Computed values

clean m-HfO₂(001), Cl atom (bonded to Hf) of intact adsorbed HfCl4, areal coverage of 0.95 per square nanometer | r²SCAN on r²SCAN+rVV10 geometries (remark: the surface is metastable, as it has a lower form; partly dissociated, with a bond stretched by over 18%; a bond of the surface opens) | ground-state QTAIM charge of Cl -0.62 e | final-state partial charge on Cl from Bader analysis, including the charge of the core hole 0.10 e | adsorbate Bader electron gain in the core-hole state (overstates charge transfer) 0.26